When a surface O atom (bonded to 2 H and Hf; donating an H bond to O; 0.1 Å below the adsorbate-free surface's top heavy atom) beside reacted SiMeCl3 (split into CH3Cl2Si (on O) and Cl (on Hf)) on amorphous HfO2 with 6.7 OH groups/nm² (adsorbate coverage of 0.84 per nm²) is calculated with r2SCAN on r2SCAN+rVV10 geometries (remark: one small patch, and a learned potential made the glass; other products may be lower), the net Bader charge of the oxygen atom in the ground state is -1.32 e and the q_Bader(O) with the core hole (hole charge included) is -0.84 e.
We ran r2SCAN on r2SCAN+rVV10 geometries on an O atom (bonded to C, and to 3 Mo of the surface) of intact adsorbed Ru(acac)3 on bare Mo(110) surface (adsorbate coverage of 0.65 per nm²) (remark: partly dissociated, with a bond stretched by over 18%; at best metastable, as a reacted form is lower) and found that its net Bader charge of the oxygen atom in the ground state is -1.18 e, its q_Bader(O) with the core hole (hole charge included) is -0.77 e and its increase in the adsorbate's Bader electron population with the core hole (an overestimate of the charge transfer) is 0.73.
When an O atom (in C4H10AlO; bonded to C and Al, and to Ga of the surface; accepting an H bond from O) of the adsorbed product of the step O-H* + AlMe2(OiPr) → O-AlMe(OiPr)* + CH4 on hydroxylated β-Ga2O3(010) surface with 5.8 terminal and 5.8 bridging OH groups per nm² (adsorbate coverage of 0.73 per nm²) is calculated with r2SCAN on r2SCAN+rVV10 geometries (remark: the product may have lower forms), the net Bader charge of the oxygen atom in the ground state is -1.33 e, the q_Bader(O) with the core hole (hole charge included) is -0.79 e and the increase in the adsorbate's Bader electron population with the core hole (an overestimate of the charge transfer) is 0.20.
We ran DFT-r2SCAN on a defect pair of a fluorine-for-oxygen substitution and a lanthanum-for-zirconium substitution in m-O2Zr (charge state 0, at the O site coordinated by 3 Zr at 2.05–2.16 Å) and found that its net atomic charge from Bader analysis for one O atom 3.0 Å from the center of the defect is -1.31 e, its net atomic charge from Bader analysis for one O atom 3.2 Å from the center of the defect is -1.36 e, its net atomic charge from Bader analysis for one O atom 3.3 Å from the center of the defect is -1.35 e, its net atomic charge from Bader analysis for one O atom 3.5 Å from the center of the defect is -1.35 e, its net atomic charge from Bader analysis for one O atom 3.6 Å from the center of the defect is -1.30 e and its net atomic charge from Bader analysis for one Zr atom 3.7 Å from the center of the defect is 2.64 e.
We ran r2SCAN on r2SCAN+rVV10 geometries on an O atom (in a molecule with no bond to the surface; bonded to C and Ir; one of 6 alike) of intact adsorbed Ir(acac)3 on hydroxyl-covered (0001) face of alpha-Al2O3 bearing 15.3 bridged OH groups per square nanometre (adsorbate coverage of 0.73 per nm²) and found that its net Bader charge of the oxygen atom in the ground state is -1.11 e, its q_Bader(O) with the core hole (hole charge included) is -0.69 e and its increase in the adsorbate's Bader electron population with the core hole (an overestimate of the charge transfer) is 0.05.
When a surface O atom (bonded to 2 La, and to Si of the adsorbate; 0.1 Å above the adsorbate-free surface's top heavy atom) beside reacted SiCl4 (split into Cl3Si (on O) and Cl (on La)) on hydroxylated (0001) surface of hexagonal La2O3 with 10.0 OH groups per nm² (adsorbate coverage of 0.83 per nm²) is calculated with r2SCAN on r2SCAN+rVV10 geometries (remark: one of several forms of this termination; the surface is metastable, as it has a lower form; other products may be lower; a little less sure, as it converged slowly), the q_Bader(O) with the core hole (hole charge included) is -0.89 e.
We ran DFT-r2SCAN on an iridium interstitial defect in quartz (O2Si) (space group No. 154) (charge state +3) and found that its average net Bader charge of 2 oxygen atoms at a distance of 2.0 Å from the defect centre is -1.45 e, its average net Bader charge of 2 oxygen atoms at a distance of 2.1 Å from the defect centre is -1.45 e, its average net Bader charge of 2 oxygen atoms at a distance of 2.2 Å from the defect centre is -1.49 e, its average net Bader charge of 4 silicon atoms at a distance of 2.8 Å from the defect centre is 3.22 e, its average net Bader charge of 2 silicon atoms at a distance of 3.5 Å from the defect centre is 3.22 e and its average net Bader charge of 2 oxygen atoms at a distance of 3.5 Å from the defect centre is -1.60 e.
When a defect pair of a lanthanum-for-hafnium substitution and an yttrium-for-hafnium substitution in HfO4Zr (space group No. 7) (polar orthorhombic, layer-by-layer Hf/Zr ordering on (001), defect charge 0) is calculated with DFT-r2SCAN, the net atomic charge from Bader analysis for one O atom 4.2 Å from the center of the defect is -1.34 e, the net atomic charge from Bader analysis for one Zr atom 4.8 Å from the center of the defect is 2.65 e, the net atomic charge from Bader analysis for one O atom 5.4 Å from the center of the defect is -1.34 e and the net atomic charge from Bader analysis for one O atom 6.5 Å from the center of the defect is -1.30 e.
We ran DFT-r2SCAN on a defect pair of a silicon-for-indium substitution and a zinc-for-indium substitution in bixbyite In2O3 (charge 0, on the In site with 6 O at 2.13 to 2.23 Å, atom: O with 1 Si at 1.65 Å and 2 In at 2.33 Å, 1.7 Å from the defect) and found that its net Bader charge on O in the ground state is -1.51 e and its O Bader charge variation ΔQ with respect to the perfect lattice is -0.22 e.
When an O atom (bonded to C and Al, and to Ti of the surface) of intact adsorbed AlMe2(OiPr) on clean anatase-TiO2(101) slab (adsorbate coverage of 0.86 per nm²) is calculated with r2SCAN on r2SCAN+rVV10 geometries, the net Bader charge of the oxygen atom in the ground state is -1.30 e, the q_Bader(O) with the core hole (hole charge included) is -0.78 e and the increase in the adsorbate's Bader electron population with the core hole (an overestimate of the charge transfer) is 0.23.
When an O atom (bonded to Mo, and to Zn of the surface) of intact adsorbed MoO2Cl2 on bare (10-10) facet of hexagonal wurtzite ZnO (adsorbate coverage of 0.75 per nm²) is calculated with r2SCAN on r2SCAN+rVV10 geometries (remark: partly dissociated, with a bond stretched by over 18%; at best metastable, as a reacted form is lower), the net Bader charge of the oxygen atom in the ground state is -0.94 e.